Computed values

With r2SCAN+D3(BJ), we obtain for a neutral In vacancy (site 1 of 2) in InGaN2 (space group Cc) (32-atom cell) a net spin moment of the cell of 3 μB and a largest spin moment on one atom of 0.663 μB.

With vdW-DF-C09, we obtain for the point defect N_O (5-fold site) in Ca6O8Ti (space group Fm-3m) (6.25% N-doped) a net spin moment of the cell of 1 μB.

With SCAN, we obtain for the point defect Se_N (site 1 of 2) in orthorhombic MgN2Si (space group Pna21) (1-in-16 replacement) a net spin moment of the cell of 1 μB and a largest spin moment on one atom of 0.153 μB.

With PBEsol, we obtain for the neutral point defect Y_Li in Cs2I6LiY (space group Fm-3m) (40 atoms/cell) (remark: doubtful) a net spin moment of the cell of 0.500 μB and a largest spin moment on one atom of 0.147 μB.